First-principles data

## RuAl (P213)
LDA results
cell length a: 4.754 Å
crystal density: 7.916 g cm⁻³
mean nearest-neighbour (NN) spacing: 2.432 Å
shortest interatomic distance involving Ru: 2.432 Å
experimental value: RuAl (B2, Pm-3m): density 7.95 g/cm³

## tetragonal BaTiO3 (P4mm), +2% biaxial strain in the (001) plane, other dimensions held
PBE results
lowest optical phonon frequency at Γ (imaginary shown as negative): -229.8 cm-1

## Nb4VC2N3 (P-6m2)
PET-OMat-S (machine-learned potential) results
atomic volume: 10.9 A^3/atom

## RuCoRh (I4mm, #107), on the lattice of RuCoNi
PBEsol results
mean nearest-neighbour (NN) spacing: 2.463 Å
⟨d<sub>NN</sub>⟩ (Rh site, 12-fold coordination): 2.546 Å